Calculated properties

compound	symmetry	theory	(ρλ)_c [10⁻¹⁶ Ω m²]
Co2HfSi2	I4/mmm	PBEsol	8.097